First-principles data

| formula | symmetry | system | functional | calculated band gap (+) or band overlap (−) with spin–orbit coupling [eV] |
|---|---|---|---|---|
| Ag3PSe4 | C2 | temperature: 600, doping: 21 | r²SCAN's bands with HSE06's correction to the gap (with spin-orbit coupling) | 1.67 |